DFT results

* delafossite CuAlO2 (R-3m), +1% biaxial strain in the (0001) plane: GGA-PBEsol (remark: doubtful) half-trace of the in-plane stress tensor (compression negative) 3.575 GPa
* cubic zinc sulphide, (001) biaxial strain, ε = +1.6%: GGA-PBEsol (remark: doubtful) half-trace of the in-plane stress tensor (compression negative) 1.200 GPa